Relaxed structures from a DFT study of SiH3 adsorbed on Si-terminated TaSi2(10-12) precovered with 11.8 Si per nm²

They can include metastable forms and reference structures, such as a clean host or a free molecule. Learned potentials proposed many of the starting structures, and made any amorphous part.

A slab (H3Si79Ta27), relaxed in rev-vdW-DF2 with the first 45 atoms held:
109
Lattice="14.3049 0 0 -4.6427 10.6756 0 0 0 27.5" pbc="T T F"
Si 10.787 1.638 6
Si 6.519 2.264 6.038
Si -0.298 5.197 6
Si 9.74 5.822 6.038
Si 2.923 8.755 6
Si -1.344 9.381 6.038
Si 13.721 0.529 6.488
Si 2.636 4.087 6.488
Si 5.857 7.646 6.488
Ta 8.317 0.564 6.88
Si 4.068 1.101 6.86
Ta 11.538 4.123 6.88
Si 7.289 4.66 6.86
Ta 0.454 7.681 6.88
Si 10.509 8.218 6.86
Ta 0.257 3.004 7.31
Ta 3.478 6.563 7.31
Ta 6.698 10.121 7.31
Ta 1.67 0.107 7.74
Ta 4.891 3.665 7.74
Ta 8.112 7.224 7.74
Si 9.069 3.049 7.759
Si -2.015 6.607 7.759
Si 1.205 10.166 7.759
Si 12.182 1.921 8.132
Si 1.098 5.48 8.132
Si 4.319 9.038 8.132
Si 6.761 2.045 8.581
Si 2.493 2.671 8.62
Si 9.981 5.604 8.581
Si 5.714 6.229 8.62
Si -1.103 9.162 8.581
Si 8.935 9.788 8.62
Si 9.695 0.936 9.069
Si -1.389 4.494 9.069
Si 1.831 8.053 9.069
Si 0.042 1.508 9.442
Si 3.263 5.067 9.442
Si 6.483 8.625 9.442
Ta 4.291 0.971 9.461
Ta 7.512 4.53 9.461
Ta 10.733 8.088 9.461
Ta 10.536 3.411 9.891
Ta -0.548 6.97 9.891
Ta 2.672 10.528 9.891
Si 5.049 3.462 10.304
Si 8.243 7.006 10.283
Ta 4.08 7.639 10.337
Si -2.829 10.556 10.284
Ta 11.938 0.519 10.357
Ta 0.862 4.083 10.358
Si 8.185 2.293 10.716
Si 11.391 5.866 10.667
Si 0.301 9.412 10.7
Si 5.971 6.022 11.133
Si 9.19 9.602 11.137
Si 2.751 2.476 11.153
Si 12.788 3.104 11.192
Si 4.903 10.145 11.178
Si 1.689 6.65 11.291
Si 5.673 1.35 11.642
Si 8.898 4.882 11.631
Si -2.15 8.415 11.659
Ta 3.545 4.948 12.034
Ta 0.313 1.397 12.052
Si 10.372 1.938 12.149
Si -0.741 5.495 12.123
Ta 6.769 8.495 12.104
Si 2.448 9.022 12.098
Ta 9.722 7.373 12.322
Ta 3.223 0.223 12.366
Ta 6.521 3.804 12.406
Ta 11.104 4.5 12.845
Ta 7.844 0.893 12.938
Si 4.265 7.392 12.944
Si 12.136 0.293 13.019
Si 1.189 3.871 12.987
Ta 0.055 8.042 12.954
Si 4.203 2.649 13.247
Si -3.678 9.722 13.239
Si 7.433 6.184 13.282
Si 12.866 2.651 13.643
Si 5.288 10.212 13.648
Si 0.869 10.451 13.606
Si 8.938 3.265 13.671
Si -2.448 6.877 13.7
Si 1.892 1.661 14.189
Si 5.207 5.276 14.157
Si 8.509 8.694 14.343
Si 2.469 5.698 14.486
Si 0.122 5.777 14.468
Si 2.401 8.079 14.453
Si 9.358 6.348 14.734
Si 6.032 7.671 14.719
Si 13.909 0.487 14.787
Si 6.897 2.981 14.836
Si -1.245 9.813 14.782
Si -1.756 4.363 15.184
Si 6.763 0.752 15.437
Si 3.815 9.801 15.5
Si 3.709 2.414 15.56
Si 10.134 4.268 15.582
Si -1.248 7.591 15.57
Si 3.897 4.688 16.046
Si 4.631 0.396 16.482
H 4.142 7.23 17.888
Si 4.353 5.763 18.076
H 5.765 5.503 18.483
H 3.425 5.254 19.128

A slab (H3Si79Ta27), relaxed in rev-vdW-DF2 with the first 45 atoms held:
109
Lattice="14.3049 0 0 -4.6427 10.6756 0 0 0 27.5" pbc="T T F"
Si 10.787 1.638 6
Si 6.519 2.264 6.038
Si -0.298 5.197 6
Si 9.74 5.822 6.038
Si 2.923 8.755 6
Si -1.344 9.381 6.038
Si 13.721 0.529 6.488
Si 2.636 4.087 6.488
Si 5.857 7.646 6.488
Ta 8.317 0.564 6.88
Si 4.068 1.101 6.86
Ta 11.538 4.123 6.88
Si 7.289 4.66 6.86
Ta 0.454 7.681 6.88
Si 10.509 8.218 6.86
Ta 0.257 3.004 7.31
Ta 3.478 6.563 7.31
Ta 6.698 10.121 7.31
Ta 1.67 0.107 7.74
Ta 4.891 3.665 7.74
Ta 8.112 7.224 7.74
Si 9.069 3.049 7.759
Si -2.015 6.607 7.759
Si 1.205 10.166 7.759
Si 12.182 1.921 8.132
Si 1.098 5.48 8.132
Si 4.319 9.038 8.132
Si 6.761 2.045 8.581
Si 2.493 2.671 8.62
Si 9.981 5.604 8.581
Si 5.714 6.229 8.62
Si -1.103 9.162 8.581
Si 8.935 9.788 8.62
Si 9.695 0.936 9.069
Si -1.389 4.494 9.069
Si 1.831 8.053 9.069
Si 0.042 1.508 9.442
Si 3.263 5.067 9.442
Si 6.483 8.625 9.442
Ta 4.291 0.971 9.461
Ta 7.512 4.53 9.461
Ta 10.733 8.088 9.461
Ta 10.536 3.411 9.891
Ta -0.548 6.97 9.891
Ta 2.672 10.528 9.891
Si 5.049 3.462 10.304
Si 8.242 7.006 10.283
Ta 4.08 7.639 10.337
Si -2.829 10.556 10.285
Ta 11.938 0.519 10.357
Ta 0.862 4.082 10.358
Si 8.185 2.293 10.715
Si 11.391 5.866 10.667
Si 0.301 9.412 10.7
Si 5.971 6.022 11.133
Si 9.19 9.602 11.137
Si 2.751 2.476 11.153
Si 12.788 3.104 11.192
Si 4.903 10.145 11.178
Si 1.689 6.65 11.291
Si 5.673 1.349 11.642
Si 8.898 4.882 11.631
Si -2.15 8.415 11.659
Ta 3.545 4.948 12.034
Ta 0.313 1.397 12.052
Si 10.372 1.938 12.149
Si -0.741 5.495 12.122
Ta 6.769 8.495 12.104
Si 2.448 9.022 12.097
Ta 9.722 7.373 12.323
Ta 3.223 0.223 12.366
Ta 6.521 3.803 12.405
Ta 11.104 4.5 12.845
Ta 7.844 0.893 12.938
Si 4.265 7.393 12.944
Si 12.136 0.293 13.019
Si 1.19 3.871 12.987
Ta 0.056 8.042 12.954
Si 4.204 2.649 13.246
Si -3.678 9.722 13.238
Si 7.433 6.183 13.282
Si 12.866 2.65 13.643
Si 5.287 10.212 13.649
Si 0.869 10.45 13.606
Si 8.938 3.265 13.671
Si -2.448 6.876 13.7
Si 1.894 1.661 14.19
Si 5.207 5.274 14.156
Si 8.508 8.693 14.344
Si 2.47 5.7 14.489
Si 0.124 5.776 14.467
Si 2.401 8.08 14.454
Si 9.358 6.347 14.734
Si 6.032 7.671 14.72
Si 13.908 0.487 14.786
Si 6.896 2.98 14.835
Si -1.244 9.813 14.782
Si -1.756 4.364 15.184
Si 6.766 0.752 15.437
Si 3.817 9.8 15.502
Si 3.714 2.413 15.56
Si 10.134 4.267 15.582
Si -1.247 7.591 15.57
Si 3.9 4.687 16.047
Si 4.633 0.394 16.482
H 4.174 7.218 17.904
Si 4.408 5.752 18.07
H 5.838 5.505 18.419
H 3.527 5.224 19.152

A slab (H3Si79Ta27), relaxed in rev-vdW-DF2 with the first 45 atoms held:
109
Lattice="14.3049 0 0 -4.6427 10.6756 0 0 0 27.5" pbc="T T F"
Si 10.787 1.638 6
Si 6.519 2.264 6.038
Si -0.298 5.197 6
Si 9.74 5.822 6.038
Si 2.923 8.755 6
Si -1.344 9.381 6.038
Si 13.721 0.529 6.488
Si 2.636 4.087 6.488
Si 5.857 7.646 6.488
Ta 8.317 0.564 6.88
Si 4.068 1.101 6.86
Ta 11.538 4.123 6.88
Si 7.289 4.66 6.86
Ta 0.454 7.681 6.88
Si 10.509 8.218 6.86
Ta 0.257 3.004 7.31
Ta 3.478 6.563 7.31
Ta 6.698 10.121 7.31
Ta 1.67 0.107 7.74
Ta 4.891 3.665 7.74
Ta 8.112 7.224 7.74
Si 9.069 3.049 7.759
Si -2.015 6.607 7.759
Si 1.205 10.166 7.759
Si 12.182 1.921 8.132
Si 1.098 5.48 8.132
Si 4.319 9.038 8.132
Si 6.761 2.045 8.581
Si 2.493 2.671 8.62
Si 9.981 5.604 8.581
Si 5.714 6.229 8.62
Si -1.103 9.162 8.581
Si 8.935 9.788 8.62
Si 9.695 0.936 9.069
Si -1.389 4.494 9.069
Si 1.831 8.053 9.069
Si 0.042 1.508 9.442
Si 3.263 5.067 9.442
Si 6.483 8.625 9.442
Ta 4.291 0.971 9.461
Ta 7.512 4.53 9.461
Ta 10.733 8.088 9.461
Ta 10.536 3.411 9.891
Ta -0.548 6.97 9.891
Ta 2.672 10.528 9.891
Si 5.047 3.469 10.303
Si 8.243 7.006 10.286
Ta 4.082 7.636 10.334
Si -2.831 10.558 10.286
Ta 11.936 0.52 10.358
Ta 0.861 4.083 10.354
Si 8.181 2.297 10.717
Si 11.39 5.868 10.669
Si 0.302 9.411 10.695
Si 5.971 6.02 11.137
Si 9.188 9.603 11.14
Si 2.751 2.48 11.155
Si 12.788 3.105 11.197
Si 4.903 10.144 11.182
Si 1.69 6.641 11.287
Si 5.678 1.357 11.629
Si 8.892 4.884 11.637
Si -2.154 8.421 11.66
Ta 3.553 4.946 12.025
Ta 0.316 1.404 12.052
Si 10.371 1.938 12.146
Si -0.736 5.497 12.126
Ta 6.769 8.495 12.1
Si 2.469 9.003 12.097
Ta 9.721 7.372 12.333
Ta 3.225 0.231 12.366
Ta 6.513 3.806 12.408
Ta 11.102 4.501 12.844
Ta 7.841 0.884 12.938
Si 4.268 7.366 12.949
Si 12.12 0.294 13.024
Si 1.211 3.898 12.981
Ta 0.055 8.039 12.955
Si 4.205 2.643 13.245
Si -3.687 9.724 13.246
Si 7.403 6.18 13.295
Si 0.89 10.429 13.525
Si 12.864 2.654 13.652
Si 8.941 3.261 13.672
Si -2.437 6.875 13.709
Si 5.274 10.177 13.659
Si 1.869 1.677 14.187
Si 5.152 5.195 14.235
Si 2.379 8.009 14.439
Si 8.49 8.685 14.351
Si 0.2 5.792 14.471
Si 2.564 5.617 14.614
Si 9.353 6.324 14.729
Si 6.016 7.664 14.727
Si 13.898 0.494 14.782
Si -1.298 9.804 14.752
Si 6.926 3.05 14.875
Si -1.735 4.41 15.159
Si 6.786 0.788 15.411
Si 3.586 2.679 15.547
Si 3.773 9.753 15.507
Si 10.162 4.257 15.588
Si -1.224 7.586 15.578
Si 4.554 0.599 16.188
Si 3.998 4.877 16.382
Si -0.075 10.619 18.441
H 0.628 9.306 18.547
H -1.486 10.473 18.909
H 5.276 0.957 19.276

A slab (H3Si79Ta27), relaxed in rev-vdW-DF2 with the first 45 atoms held:
109
Lattice="14.3049 0 0 -4.6427 10.6756 0 0 0 27.5" pbc="T T F"
Si 10.787 1.638 6
Si 6.519 2.264 6.038
Si -0.298 5.197 6
Si 9.74 5.822 6.038
Si 2.923 8.755 6
Si -1.344 9.381 6.038
Si 13.721 0.529 6.488
Si 2.636 4.087 6.488
Si 5.857 7.646 6.488
Ta 8.317 0.564 6.88
Si 4.068 1.101 6.86
Ta 11.538 4.123 6.88
Si 7.289 4.66 6.86
Ta 0.454 7.681 6.88
Si 10.509 8.218 6.86
Ta 0.257 3.004 7.31
Ta 3.478 6.563 7.31
Ta 6.698 10.121 7.31
Ta 1.67 0.107 7.74
Ta 4.891 3.665 7.74
Ta 8.112 7.224 7.74
Si 9.069 3.049 7.759
Si -2.015 6.607 7.759
Si 1.205 10.166 7.759
Si 12.182 1.921 8.132
Si 1.098 5.48 8.132
Si 4.319 9.038 8.132
Si 6.761 2.045 8.581
Si 2.493 2.671 8.62
Si 9.981 5.604 8.581
Si 5.714 6.229 8.62
Si -1.103 9.162 8.581
Si 8.935 9.788 8.62
Si 9.695 0.936 9.069
Si -1.389 4.494 9.069
Si 1.831 8.053 9.069
Si 0.042 1.508 9.442
Si 3.263 5.067 9.442
Si 6.483 8.625 9.442
Ta 4.291 0.971 9.461
Ta 7.512 4.53 9.461
Ta 10.733 8.088 9.461
Ta 10.536 3.411 9.891
Ta -0.548 6.97 9.891
Ta 2.672 10.528 9.891
Si 5.049 3.462 10.304
Si 8.243 7.006 10.283
Ta 4.08 7.639 10.337
Si -2.829 10.556 10.284
Ta 11.938 0.519 10.357
Ta 0.862 4.083 10.358
Si 8.186 2.293 10.715
Si 11.391 5.866 10.667
Si 0.301 9.412 10.7
Si 5.971 6.022 11.133
Si 9.19 9.602 11.137
Si 2.751 2.476 11.153
Si 12.788 3.104 11.192
Si 4.903 10.145 11.177
Si 1.688 6.65 11.291
Si 5.673 1.349 11.642
Si 8.898 4.882 11.631
Si -2.15 8.415 11.659
Ta 3.545 4.948 12.034
Ta 0.313 1.397 12.052
Si 10.372 1.938 12.149
Si -0.741 5.495 12.123
Ta 6.77 8.495 12.104
Si 2.448 9.022 12.098
Ta 9.723 7.373 12.322
Ta 3.223 0.223 12.365
Ta 6.521 3.803 12.405
Ta 11.104 4.5 12.845
Ta 7.844 0.893 12.938
Si 4.265 7.392 12.944
Si 12.136 0.293 13.019
Si 1.19 3.871 12.987
Ta 0.056 8.042 12.954
Si 4.203 2.649 13.246
Si -3.678 9.722 13.239
Si 7.433 6.184 13.282
Si 12.866 2.651 13.643
Si 5.288 10.212 13.648
Si 0.868 10.451 13.607
Si 8.938 3.265 13.672
Si -2.448 6.877 13.7
Si 1.894 1.661 14.189
Si 5.207 5.275 14.155
Si 8.509 8.694 14.343
Si 2.47 5.699 14.488
Si 0.123 5.777 14.468
Si 2.401 8.08 14.454
Si 9.358 6.347 14.733
Si 6.032 7.671 14.719
Si 13.909 0.487 14.786
Si 6.896 2.979 14.835
Si -1.245 9.813 14.782
Si -1.756 4.364 15.184
Si 6.766 0.751 15.437
Si 3.817 9.8 15.501
Si 3.713 2.414 15.56
Si 10.134 4.267 15.582
Si -1.248 7.591 15.571
Si 3.901 4.688 16.047
Si 4.632 0.395 16.481
H 4.137 7.22 17.909
Si 4.403 5.759 18.069
H 5.84 5.542 18.409
H 3.541 5.207 19.155
